1. BaAg2NpBr8 (#2): r2SCAN+U Bader partial charge averaged over Ag sites 0.50 e, Bader partial charge averaged over Ba sites 1.60 e, Bader partial charge averaged over Np sites 2.17 e, Bader partial charge averaged over Br sites -0.60 e
2. Ta4WMn5 (P4/mmm): r2SCAN Bader partial charge averaged over Ta sites 0.76 e, Bader partial charge averaged over W sites 0.04 e, Bader partial charge averaged over Mn sites -0.62 e
3. Ca2AcPaSb4 (P2/m): r2SCAN+rVV10 Bader partial charge averaged over Ca sites 1.43 e, Bader partial charge averaged over Ac sites 1.73 e, Bader partial charge averaged over Pa sites 1.72 e, Bader partial charge averaged over Sb sites -1.58 e
4. Ba8P5Se (#82): r2SCAN+rVV10 Bader partial charge averaged over Ba sites 1.29 e, Bader partial charge averaged over P sites -1.78 e, Bader partial charge averaged over Se sites -1.44 e
5. Ca2YScSe4 (#10): r2SCAN Bader partial charge averaged over Ca sites 1.43 e, Bader partial charge averaged over Y sites 1.78 e, Bader partial charge averaged over Sc sites 1.62 e, Bader partial charge averaged over Se sites -1.56 e
6. CH3NH3InI3 (#6): r2SCAN+rVV10 Bader partial charge averaged over N sites -1.11 e, Bader partial charge averaged over H sites 0.27 e, Bader partial charge averaged over In sites 0.91 e, Bader partial charge averaged over C sites 0.24 e, Bader partial charge averaged over I sites -0.56 e
7. PtAu6In (#38): r2SCAN Bader partial charge averaged over Pt sites -0.32 e, Bader partial charge averaged over Au sites -0.11 e, Bader partial charge averaged over In sites 0.99 e
8. CuAs4S3Cl (Pbcm): r2SCAN+rVV10 Bader partial charge averaged over Cu sites 0.62 e, Bader partial charge averaged over As sites 0.46 e, Bader partial charge averaged over S sites -0.60 e, Bader partial charge averaged over Cl sites -0.66 e
9. CoNi4Rh4 (#139): r2SCAN Bader partial charge averaged over Co sites 0.36 e, Bader partial charge averaged over Ni sites 0.12 e, Bader partial charge averaged over Rh sites -0.21 e
10. rock-salt MgS (Fm-3m): r2SCAN Bader partial charge averaged over Mg sites 1.71 e, Bader partial charge averaged over S sites -1.71 e
11. MnGe2 (I4/mcm): r2SCAN Bader partial charge averaged over Mn sites 0.34 e, Bader partial charge averaged over Ge sites -0.17 e
12. Hf2V2Rh (#139): r2SCAN Bader partial charge averaged over Hf sites 1.04 e, Bader partial charge averaged over V sites -0.17 e, Bader partial charge averaged over Rh sites -1.75 e